{"compound": "rutile TiO₂", "space_group": "No. 136", "system": "technetium dopant on a titanium site (Tc_Ti), charge -1, spin 1, about D2h symmetry, nucleus: Ti with 6 O at 1.93 to 1.99 Å, 3.58 Å from the atom with the most spin, mean of 4 alike", "method": "HSE06", "remark": "hardly checked against measurements for such a metal; much of the isotropic part may be the PAW potential's error; the orbital term is left out, and may be large", "isotropic ⁴⁷Ti hyperfine coupling a [MHz]": -0.43}
{"compound": "the reaction Mo(CH3NCH2)* → Mo* + CH3NCH2* on Si-terminated Mo5Si3(110)", "method": "harmonic transition-state theory on RPBE//rev-vdW-DF2", "log10 of the forward rate constant in s⁻¹ (200 °C)": -2.9, "log10 of the forward rate constant in s⁻¹ (300 °C)": -0.1, "log10 of the forward rate constant in s⁻¹ (400 °C)": 1.9, "log10 of the backward rate constant in s⁻¹ (300 °C, per site at unit coverages)": 0.7}
{"compound": "β-Ga2O3", "space_group": "C2/m", "system": "Hf on Ga's site next to Li on Ga's site, charge +1, spin 1, on the Ga site with 4 O at a mean 1.84 Å and the Ga site with 6 O at a mean 2.00 Å, about C1 symmetry, nucleus: Ga with 6 O at 1.92 to 2.09 Å, 2.02 Å from the atom with the most spin", "method": "DD-PBE0 on HSE06 geometries", "quadrupole coupling eQVzz/h of ⁶⁹Ga [MHz]": 13.1, "net spin on the atom (in its Voronoi cell) [electrons]": -0.006}
{"compound": "dissociation of adsorbed CH₂CNCCH₂ into adsorbed CH₂CNCCH and H on the Co/Si-terminated CoSi₂(110) surface", "method": "RPBE//rev-vdW-DF2", "remark": "not checked against measurements", "reaction energy (each species adsorbed separately) [eV]": 0.66}